Simulation summary

HSE06 predicts that monoclinic CeVCl₆ [C2/m, monoclinic] has a max. abs. magnetic moment per V atom (within atomic spheres) of 1.75 Bohr magnetons and a max. abs. magnetic moment per Ce atom (within atomic spheres) of 0.98 Bohr magnetons.